Simulation summary

Compound	Symmetry	Case	Functional	Remark	Electron affinity χ [eV]
CoSb₂O₄(210)	P4₂/m, #84	outermost layer half a plane of Co, subsurface SbO₂, from the bulk band edges	r²SCAN+U	-	3.21
Sr₃Ba₃As₂P₄(112̄0)	P6̄2m, #189	outermost layer Sr, subsurface 2 Sr, from the bulk band edges	HSE06	The ionisation energy lies outside the usual range, so it may be wrong	0.96
nickel manganese selenide NiMnSe₂	P3̄m1, #164	(101̄2) facet, outermost layer Se, subsurface NiMn, from the bulk band edges	HSE06	-	3.89
MgAlO₅P(100)	P2₁/c, #14	outermost layer Mg, subsurface O, from the bulk band edges	r2SCAN	-	1.69
barium magnesium fluoride Ba₆Mg₇F₂₆	Immm, #71	(123) facet, outermost layer F, subsurface 2 F, F, 2 F, MgF₅, Mg and Ba₃Mg₂F₂, from the bulk band edges	HSE06	-	0.22
MgSrSbF(101)	P4/nmm, #129	outermost layer Sr, subsurface MgF, from the bulk band edges	HSE06	-	1.71
KLiYF5	P21/c	(010) surface, ending in Li over F, F, K, F, F and F, from the bulk band edges	r2SCAN	-	-0.35
lithium gold sulfide LiAuS	Fddd, #70	(010) facet, outermost layer S, subsurface half a plane of Li and 2 Au, from the bulk band edges	HSE06	-	3.81